Calculated properties

m-HfO2 (110) slab in vacuum (P21/c, 8 cation layers), at +1.5% biaxial strain, bare by r2SCAN+rVV10 (remark: this method missed its lab check) => cation layer 1–2 spacing change vs. bulk (layer 1 at surface, avg. of both sides) -17.6 %, cation layer 2–3 spacing change vs. bulk (layer 1 at surface, avg. of both sides) 7.6 %, cation layer 3–4 spacing change vs. bulk (layer 1 at surface, avg. of both sides) -5.6 %, cation layer 4–5 spacing change vs. bulk (layer 1 at surface, avg. of both sides) 3.1 %
m-ZrO2 (110) slab in vacuum (P21/c, 8 cation layers), at -1.5% biaxial strain, bare by r2SCAN+rVV10 (remark: this method missed its lab check) => cation layer 1–2 spacing change vs. bulk (layer 1 at surface, avg. of both sides) -15.6 %, cation layer 2–3 spacing change vs. bulk (layer 1 at surface, avg. of both sides) 7.6 %, cation layer 3–4 spacing change vs. bulk (layer 1 at surface, avg. of both sides) -5.1 %, cation layer 4–5 spacing change vs. bulk (layer 1 at surface, avg. of both sides) 3.3 %
polar o-phase (Pca21) Hf0.5Zr0.5O2 (001) film with 6 layers of metal ions and vacuum on both sides, polar axis c, Hf and Zr in alternate planes, bare, faces named by its polarization as cut by r2SCAN+rVV10 (remark: this method missed its lab check; the film left that phase as it relaxed, and what it became depends on the search) => bulk-referenced out-of-plane strain between cation planes 1 and 2 (labeled from the face with positive bound polarization charge) 7.5 %, bulk-referenced out-of-plane strain between cation planes 2 and 3 (labeled from the face with positive bound polarization charge) 4.1 %, bulk-referenced out-of-plane strain between cation planes 3 and 4 (labeled from the face with positive bound polarization charge) 4.7 %, bulk-referenced out-of-plane strain between cation planes 4 and 5 (labeled from the face with positive bound polarization charge) 4.8 %, bulk-referenced out-of-plane strain between cation planes 5 and 6 (labeled from the face with positive bound polarization charge) 5.1 %
a free-standing (112) film of 4 cation layers cut from anatase (I41/amd) TiO2, bare by r2SCAN+rVV10 (remark: this method missed its lab check) => cation layer 1–2 spacing change vs. bulk (layer 1 at surface, avg. of both sides) -2.5 %, cation layer 2–3 spacing change vs. bulk (layer 1 at surface, avg. of both sides) -0.5 %